* ordered SnSe0.5Te0.5, 2D slab, in-plane strain: +1.2%, biaxial: DFT-PBEsol conduction band minimum below the vacuum level 3.83 eV
* SnS2, sheet: HSE06@PBE conduction band minimum below the vacuum level 4.93 eV
* C3NH5Br, 2D slab: DFT-r2SCAN conduction band minimum below the vacuum level 2.56 eV
* USbAsO6, 2D slab, in-plane strain: +1%, biaxial: DFT-r2SCAN (remark: doubtful) conduction band minimum below the vacuum level 4.25 eV
* ZrSe2, sheet: DFT-HSE06 conduction band minimum below the vacuum level 4.90 eV
* GeBiSbTe4, sheet: HSEsol (remark: doubtful) conduction band minimum below the vacuum level 4.96 eV
* InSiTe3, 2D slab, in-plane strain: +3%, biaxial: HSEsol conduction band minimum below the vacuum level 4.56 eV
* As2Se3, sheet, -1.2% biaxial strain in its plane: rev-vdW-DF2 conduction band minimum below the vacuum level 4.50 eV
* Sb2S3, 2D slab, uniaxial ε = +1.6% along the shortest lattice translation: TPSS conduction band minimum below the vacuum level 4.20 eV
* Sn2ZrS6, 2D slab: DFT-r2SCAN conduction band minimum below the vacuum level 5.66 eV
* Ge2Bi2Se5, 2D slab: DFT-r2SCAN conduction band minimum below the vacuum level 4.76 eV
* ordered PbS0.5Se0.5, 2D slab, in-plane strain: -1.6%, biaxial: HSEsol (remark: doubtful) conduction band minimum below the vacuum level 2.70 eV
* BiOI, 2D slab, in-plane strain: +2.25%, biaxial: HSE06@PBE conduction band minimum below the vacuum level 4.89 eV
* PtSeTe, 2D slab: r2SCAN+rVV10 conduction band minimum below the vacuum level 4.94 eV
* ZrSSe, 2D slab: DFT (LDA) (remark: doubtful) conduction band minimum below the vacuum level 5.85 eV
* SnZnSe2, 2D slab: DFT-r2SCAN (remark: doubtful) conduction band minimum below the vacuum level 3.94 eV